Within rev-vdW-DF2, the band of the bend of OH bonded to Si (the higher in wavenumber of 2 such; one mode per cell) at the reacting site after the step O-Hf(C5H5)(OH)2* + H2O → O-Hf(OH)3* + CpH (earlier: HfCp(NMe2)3 binds at O-H and loses NMe2 as HNMe2, then H2O replaces the grafted group's NMe2 with OH, releasing HNMe2 (twice)) on hydroxylated (101) face of α-cristobalite SiO₂ with 4.9 OH nm⁻² present as single silanols (1.6 nm² cell) (remark: such values missed their lab check in r2SCAN+rVV10; the product may have lower forms) is found to have a harmonic frequency of 1103 cm^-1. the reactant complex for gas-phase abstraction from YCl₃ by CH₃ to give YCl₂ and CH₃Cl (doublet) was studied in r2SCAN-D4//ωB97X-D3(BJ) (remark: not checked against measurements), where its enthalpy at 298 K with respect to the infinitely separated reactants equals -50.8 kJ/mol. A Mn_Ga center in 3C-gallium phosphide (charge 0, spin 2, about C3v symmetry, nucleus: P with 4 Ga at 2.35 to 2.36 Å, 5.95 Å from the atom with the most spin, mean of 6 alike) was studied in PBEsol on HSE06 geometries (remark: the isotropic part lacks core polarization; in a test radical the isotropic part was over 25% off the all-electron value), where its isotropic hfcc a(³¹P) equals 7.47 MHz and its axial hyperfine parameter b of phosphorus-31 (with A∥ = a + 2b) equals 0.92 MHz. Within ωB97M-V//ωB97X-D3(BJ), the gas-phase dissociation La(NHMe)3⁻ → La(NHMe)2⁻ + NHMe (remark: not checked against measurements) is found to have a D(0 K) of 3.18 eV. Within HSE06 ΔSCF on r2SCAN+rVV10 geometries, a surface O atom (bonded to H and 2 Al, and to W of the adsorbate; donating 2 H bonds to O; 0.1 Å below the adsorbate-free surface's top heavy atom; one of 2 alike) beside the adsorbed product of the step O-WCl4* + H2O → O-WCl3(OH)* + HCl (earlier: WCl5 binds at O-H and loses Cl as HCl) on surface-hydroxylated (0001) α-Al₂O₃ (areal density of bridging OH = 15.3 nm⁻²) (coverage 0.73 per nm²) (remark: its lab check passed, but had no case like this; the product may have lower forms) is found to have an O 1s BE (vs. E_vac of the adsorbate-free surface, one-point calibration to experiment) of 535.88 eV and an O 1s BE shift from the substrate signal of 1.72 eV. Within DFT-HSE06, a Mo_Ga center in beta-gallium oxide (C2/m, monoclinic) (charge +1, spin 1, on the Ga site with 6 O at a mean 2.00 Å, about C1 symmetry, nucleus: Ga with 4 O at 1.83 to 1.85 Å, 3.38 Å from the atom with the most spin) (remark: the isotropic part lacks core polarization) is found to have an A_iso(⁶⁹Ga) of 29.7 MHz and a dipolar hyperfine coupling T(⁶⁹Ga) (A∥ = A_iso + 2T) of 1.50 MHz. Within RPBE//rev-vdW-DF2, Ti(N(CH3)2)Cl2 adsorbed on Si/Ti-terminated Ti5Si3(0001) (remark: the same calculation in rev-vdW-DF2 missed its lab check; the program warned about an electronic state) is found to have a formation energy with Ti(s), CH₄(g), NH₃(g), HCl(g) and H₂(g) as reference species of -2.56 eV. Within RPBE//r2SCAN+rVV10, the reaction O-H* + O-GaMe2* → (O)2GaMe* + CH4 (later ligand exchange; following O-H* + GaMe3 → O-GaMe2* + CH4; the grafted Ga is bonded to one O and one OH of the surface) on bixbyite-structure In₂O₃(111) surface hydroxylated with 3.4 bridge-bonded OH per nm² (1.78 nm² cell) (remark: not checked against measurements) is found to have a best-site reaction energy, products separated of -0.08 eV.